Calculated properties

- Cs2BaMgCl6 (space group Fm-3m, No. 225): time-dependent LDA main peak of electron energy loss by TDDFT 20.4 eV
- ZrVO3(PO4) (space group R-3): r2SCAN meta-GGA density 3.04 g/cm³, energy above competing phases -3 meV/atom, cohesive energy 6.24 eV/atom
- In10Pb3Te3 (space group I4/mmm, No. 139): r2SCAN+rVV10 density 7.63 g/cm³, cohesive energy 2.85 eV/atom, states at Fermi level 0.29 per eV per atom
- InSnBr3 (space group Cmcm, No. 63): an independent-particle absorption spectrum (r2SCAN+rVV10, shifted to HSE06's gap) birefringence at 589 nm 0.130, refractive index at 589 nm 2.72, computed height of the onset of absorption above the band gap 0.29 eV
- Sr2CuZn2P3 (space group P63/mmc): r2SCAN meta-GGA energy of formation -0.9 eV per atom
- Gd2SnS2Br4 (space group P-3m1, No. 164): r2SCAN+rVV10 density 4.96 g/cm³, energy above competing phases 79 meV/atom, cohesive energy 4.42 eV/atom
- Ba3Ta6Si4O26 (space group P-62m, No. 189): HSE06 hybrid DFT computed band gap 4.7 eV
- Li2ZnGe3 (space group Pmn2_1, No. 31): r2SCAN meta-GGA net moment 0.0 μB per atom
- SrPdP (space group P6_3/mmc, No. 194): r2SCAN, from the Fermi surface mean plasma frequency 4.80 eV
- Ca3InAs3 (space group Cm, No. 8): BEEF-vdW density 4.05 g/cm³, states at Fermi level 0.00 per eV per atom
- Th2SnPo (space group R3m, No. 160): PBEsol with the coupling to phonons Sommerfeld coefficient γ 4.85 mJ/(mol K²)
- LiBeP (space group P4/nmm): r2SCAN meta-GGA hole mass in the heaviest direction 0.98 mₑ, holes' distance to the next band at their edge 0.65 eV, electrons' least distance to the next band, among the states near their edge 1.18 eV, holes' least distance to the next band, among the states near their edge 0.00 eV, distance from the electrons' edge to the other spin's 0.00 eV, distance from the holes' edge to the other spin's 0.00 eV